gas-phase reaction MoO2Cl2(thf) → MoO2Cl2 + THF, thf: tetrahydrofuran | a collision-limit estimate on r2SCAN-D4//PBE0-D3(BJ) (remark: not checked against measurements; at the collision or kT/h limit) | log10 k∞ (s⁻¹), upper bound, 200 °C 13.0 | log10 k∞ (s⁻¹), upper bound, 300 °C 13.1
amorphous SiO2 with 4.1 OH/nm², reaction O-H* + SiMe3(NHSiMe3) → O-SiMe3* + SiMe3(NH2) (first ligand exchange), slab model with a 1.45 nm² lateral cell | r2SCAN+rVV10 (remark: this method missed its lab check on barriers; one patch of a glass that a learned potential made) | activation energy from an intermediate 0.60 eV | relative energy of the transition state (zero = separated reactants) -0.60 eV | Eb,rev referenced to the adsorbed products 0.87 eV | overall activation energy, largest rise from any state to a later one, with desorption included 0.66 eV
TiN(100) (clean surface), C atom (bonded to H, 2 C and Zr; one of 5 alike) of intact adsorbed ZrCp(NMe2)3, at a coverage of 0.86/nm² | r2SCAN ΔSCF on r2SCAN+rVV10 geometries (remark: not checked against measurements; the hole is probably overscreened in this small cell; a charge-transfer final state, so the main line may lie higher) | core-level C 1s binding-energy shift (relative to C bonded to H, 2 C and Zr in gaseous ZrCp(NMe2)3, after adding the adsorbate-free surface's work function) -1.70 eV | final-state (screening) part of the C 1s shift (relative to C bonded to H, 2 C and Zr in gaseous ZrCp(NMe2)3, after adding the adsorbate-free surface's work function) -1.89 eV
gold [Fm-3m, No. 225], freestanding nanowire (growth direction [111], diameter 0.56 nm), longitudinal transport at 300 K, 10 atoms per period | RPBE on rescaled r2SCAN geometries (remark: not checked against measurements; partly reconstructed from the ideal cut) | conductance in the ballistic limit 3.00 G₀ | G_ballistic/A 0.913 ×10¹⁵ S/m² | ballistic conductance per unit area relative to bulk 1.12 | conductivity normalised by its bulk value at the same constant τ 0.977
gaseous HCOF⁺, doublet, cation of: formyl fluoride | ωB97X-D3(BJ) | integrated spin density on the H atom (Hirshfeld partitioning) 0.05 | integrated spin density on the F atom (Hirshfeld partitioning) 0.04
bare m-WO3(001) surface, ordered monolayer of the thiol C12H10S (R-SH → RS* + H*, R = biphenyl-4-yl, H* on a surface anion), 1-molecule cell, 1.84 molecules/nm² | optB88-vdW on rev-vdW-DF2 geometries (remark: not checked against measurements; protons moved, so the layer isn't quite the equation's product) | energy of reaction per attached molecule starting from the unfunctionalised substrate and the gas (negative if downhill) -1.62 eV
H_O in a-InGaZnO4 (cooling rate 3 K/ps), avg. over sites | HISS + transition-state theory with r2SCAN prefactors (remark: a learned potential made the glass; not checked against measurements; in r2SCAN it would probably ionise first at some sites) | log10 k_hop(100 °C) in s⁻¹, minimum-Ea H migration between metal cations, defect charge +1 -11.3 | log10 k_hop(250 °C) in s⁻¹, minimum-Ea H migration between metal cations, defect charge +1 -4.1 | log10 k_hop(400 °C) in s⁻¹, minimum-Ea H migration between metal cations, defect charge +1 -0.2
beryllium telluride [F-43m, No. 216], slip by 1/2[1-10] on the (111) plane, cut through the narrowly spaced double layer, i.e. the glide set | DFT (r2SCAN) (remark: not checked against measurements) | unstable stacking fault energy γ_usf with in-plane relaxation also allowed 841 mJ/m² | u_max/u_slip on the γ-line, relaxed both normal to the plane and sideways 0.25
WO2I(ads) → WO2(ads) + I(ads) on Si-terminated tetragonal WSi2(112) | harmonic transition-state theory on optB88-vdW//rev-vdW-DF2 (remark: the same calculation in rev-vdW-DF2 missed its lab check on barriers) | decadic logarithm of the forward rate coefficient in s⁻¹ at 200 °C 10.5 | decadic logarithm of the forward rate coefficient in s⁻¹ at 300 °C 10.8 | decadic logarithm of the forward rate coefficient in s⁻¹ at 400 °C 11.0
diamond (carbon), Li(C) defect | DFT (r2SCAN) | nearest-neighbour distance dNN of Li (neighbour: C), charge +1 1.72 angstrom | magnitude of the Li displacement from its lattice site for defect charge +1 0.47 angstrom | nearest-neighbour distance dNN of Li (neighbour: C), charge -2 1.69 angstrom | magnitude of the Li displacement from its lattice site for defect charge -2 0.15 angstrom | nearest-neighbour distance dNN of Li (neighbour: C), charge -3 1.71 angstrom | magnitude of the Li displacement from its lattice site for defect charge -3 0.01 angstrom
gas-phase dissociative electron attachment e⁻ + n-C3F7OCH3 → CH3OCF2CFCF3 + F⁻, parent molecule: heptafluoropropyl methyl ether | ωB97M-V//ωB97X-D3(BJ) (remark: not checked against measurements) | thermodynamic threshold (T = 0 K) 1.67 eV
the reaction AlH(CH3)2Cl* + Rh(PF3)2* → Al(CH3)2Cl* + RhH(PF3)2* on Al/Rh-terminated RhAl(110) | optB88-vdW//rev-vdW-DF2 (remark: this method puts whole depositions too far uphill; a bond is so stretched that an adsorbate may be little more than its pieces) | ΔE of reaction with adsorbates at infinite separation 0.24 eV
bare (111) face of copper, bis(ethylcyclopentadienyl)ruthenium adsorbed on a full inhibitor layer of benzenethiol (bound by PhSH → C6H5S* + ½ H2; 5.4 per nm²), less one molecule per cell,, 1.48 nm² of surface per supercell | r2SCAN+rVV10 | nearest-neighbour distance from the molecule's H to inhibitor C 2.70 angstrom | h(Ru) of the precursor above the uppermost heavy atom of the unperturbed layer 3.6 angstrom | total Bader charge of the adsorbed molecule 0.00 e
hydrogen-terminated silicon (111) surface (one H per topmost atom) after uptake of 5.2 HF per square nanometer, recoil ejection of SiF3 from the surface, individual trajectory after a 6.271 eV surface-normal kick toward the vacuum on SiF3 as a whole, linked to the slab by 1 Si–Si bond, its Si located 1.13 Å below the uppermost atom, 1.15 nm² cell at 0 K | r2SCAN molecular dynamics | magnetisation integrated within the SiF3 group's atomic spheres at t = 14.8 fs 0.00 μ_B | magnetisation integrated within the SiF3 group's atomic spheres at t = 28.3 fs 0.00 μ_B | magnetisation integrated within the SiF3 group's atomic spheres at t = 43.3 fs 0.00 μ_B | magnetisation integrated within the SiF3 group's atomic spheres at t = 61.3 fs 0.00 μ_B | magnetisation integrated within the SiF3 group's atomic spheres at t = 82.3 fs 0.00 μ_B | magnetisation integrated within the SiF3 group's atomic spheres at t = 109.3 fs 0.00 μ_B
gas-phase reaction VCl3(SMe) → VCl3 + SMe | a collision-limit estimate on r2SCAN-D4//PBE0-D3(BJ) (remark: not checked against measurements) | log10 k∞ (s⁻¹), upper bound, 200 °C -9.4 | log10 k∞ (s⁻¹), upper bound, 300 °C -4.6 | log10 k∞ (s⁻¹), upper bound, 400 °C -1.1
gaseous RuFCl2, name: dichlorofluororuthenium | ωB97X-D3(BJ) | Hirshfeld partial charge on ruthenium 0.60 e | Hirshfeld partial charge on fluorine -0.27 e | least positive Hirshfeld partial charge among the chlorine atoms -0.20 e | most positive Hirshfeld charge on a single Cl atom -0.14 e | integrated spin density on the Ru atom (Hirshfeld partitioning) 2.39 | integrated spin density on the F atom (Hirshfeld partitioning) 0.19